DFT results

We ran r2SCAN+rVV10 on the reaction [C4H9S]* + ZnEt2 → Et* + [C4H9S]ZnEt (ZnEt2 = diethylzinc) at a full inhibitor layer of butanethiol (bound by BuSH + OH* → C4H9S* + H2O; 3.3 per nm²), less one molecule per cell, on a-HfO₂ (6.7 OH/nm²) (1.19 nm² supercell) (remark: one patch of a glass that a learned potential made) and found that its r‡(Zn–S) for the reacting atoms is 2.34 Å, its r‡(C–Hf) for the reacting atoms is 2.43 Å, its r‡(Zn–C) for the reacting atoms is 2.20 Å and its r‡(S–Hf) for the reacting atoms is 3.61 Å.